Crystal; Space group; Method; Remark; Elastic constant C11 [GPa]; Elastic constant C12 [GPa]; Elastic constant C44 [GPa]
TaFeAuAl; F-43m; PET-OMat-S (machine-learned potential); not the ground state; 160.4; 168.1; 47.14